DFT-r2SCAN run on RuIr₇ (Fm3̄m, no. 225) finished: room-temperature resistivity = 5.5 uOhm cm
DFT-PBEsol run on Ba₂HfTaO₆ (Fm3̄m, no. 225) finished: room-temperature resistivity = 15.5 uOhm cm